With RPBE, we obtain for Tc₂Al [I4/mmm] (-2.25% strain along [001], no Poisson relaxation) a D(E) averaged from about 0.2 eV below to about 0.2 eV above EF of 0.530 states/eV per atom and an average Fermi velocity of 4.506 10⁵ m/s. Calculations on Ag₂PdSn [Pmmn] with PBEsol yield a crystallographic density Dx of 10.66 g/cc, a mean NN distance of 2.793 Å, a unit-cell edge length a of 4.675 Å, a b-axis lattice constant of 5.640 Å, a c-axis lattice parameter of 5.207 Å and a ⟨d⟩ from the Pd site to its 12 NNs of 2.899 Å.